When N substituting for O near the a-SiO2/a-InGaZnO4 interface (d = 3.0 Å from interface 1 into a-InGaZnO4, first shell 1 Ga / 1 In / 2 Zn) is calculated with HISS (remark: one site in one model; one charge is only metastable; the glass itself may hold the carrier; includes a wider rearrangement of the stack; not converged with the cell's size; an unsure charge correction; the same calculation in HSE06 missed its lab check), the (+5/+4) charge transition level above the a-InGaZnO4 VBM is 3.61 eV.